Calculated properties

## gallium mononitride, Mg_{Ga}-Mg_{Ga} complex, charge -1, spin 1/2, about Cs symmetry, nucleus: Ga with 4 N at 1.93 to 1.95 Å, 1.93 Å from the atom with the most spin, mean of 2 alike
PBEsol on HSE06 geometries results
C_Q(⁶⁹Ga): 5.83 MHz
spin density integrated over the atom's Voronoi cell: -0.001 electrons

## β-Ga2O3 (space group C2/m), Ge on Ga's site next to Ti on Ga's site, charge +1, spin 1/2, on the Ga site with 4 O at a mean 1.84 Å and the Ga site with 6 O at a mean 2.00 Å, about C1 symmetry, nucleus: Ga with 4 O at 1.83 to 1.87 Å, 3.43 Å from the atom with the most spin
PBEsol on HSE06 geometries results
C_Q(⁶⁹Ga): 15.3 MHz
spin density integrated over the atom's Voronoi cell: 0.001 electrons